[HSE] AgAlO2 [P3m1]: ΔE_f = -2.00 eV per atom
[SOGGA11] Na3Cu2AuC6 [C2/m]: atomic volume = 20.9 Å³ per atom
[rVV10] NbMoTe4 [P-6m2]: lowest Γ-point phonon frequency excluding acoustic modes (imaginary reported as negative) = 22.09 cm-1
[BLYP+D3] Rb2Cs2OBr2 [I4/mmm]: atomic volume = 42.0 Å³ per atom